Calculated properties

crystal & symmetry & case & theory & result & experiment \\
\hline
triclinic O12Y4Zr3 & P-1 & neutral vacant O site (Va_O), at the O-rich extreme & DFT-HSE06 & formation energy 6.4 eV & - \\
sulvanite-type Cu3NbS4 & - & - & DFT-r2SCAN & shear modulus 28 GPa; Young's modulus 68 GPa & - \\
Hf2OsIr & Fm-3m & (211) surface & r²SCAN+rVV10 & work function 4.0 eV & - \\
rhombohedral Co6Fe & R-3m & - & DFT-r2SCAN & magnetic moment 2.1 μB/atom & - \\
tetragonal AuGa5U & P4/mmm & - & DFT-r2SCAN & density 9.72 g/cm³; energy above competing phases 35 meV/atom; cohesive energy 3.59 eV/atom; states at Fermi level 0.37 per eV per atom & - \\
cubic NiSc & Pm-3m & - & DFT-r2SCAN & density 5.53 g/cm³; energy above competing phases -47 meV/atom; cohesive energy 4.79 eV/atom; states at Fermi level 0.65 per eV per atom & - \\
cubic BRh6Ti2 & Fm-3m & - & DFT-r2SCAN & magnetic moment 0.0 μB/atom & - \\
triclinic Cu2SSe3SnZn & P1 & - & DFT-r2SCAN & theoretical band gap 0.2 eV & Cu2ZnSn(S0.25Se0.75)4 (alloy, kesterite, I-4): optical gap 1.1 eV (film, solar cell absorber, S/(S+Se) ratio by EDS, external quantum efficiency) \\
monoclinic GeN2OSi & Cm & - & the study of doping limits (r²SCAN, against HSE06's band edges) & n-type doping limit below the conduction-band bottom 1.35 eV; p-type doping limit above the valence-band top 1.31 eV & - \\
Cu2S & P43212 & - & DFT-HSE06 & theoretical least direct gap 1.90 eV & Cu2S (γ (chalcocite), P21/c): smallest direct gap 1.7 eV (film, 300 K, transmission and reflection) \\
Ti2ZnGa & P4/mmm & - & DFT-r2SCAN & largest atomic moment 0.88 μB; magnetisation 0.00 T; size of the spin polarisation at Fermi level 0.00 %; lead of parallel spins over the best other order -19 meV per magnetic atom & - \\
ZrFe3Ge2 & P6/mmm & - & DFT-r2SCAN & shear modulus 87 GPa; Young's modulus 218 GPa & - \\